Computed values

Nb3Ru3SnGeSi2 (Pm) was studied in r2SCAN meta-GGA, where its d_avg (Ru site to first-shell neighbours) equals 2.541 Å. Within r2SCAN meta-GGA, ZrRu3Si2Ge2 (#6) is found to have a d_avg (Ru site to first-shell neighbours) of 2.648 Å.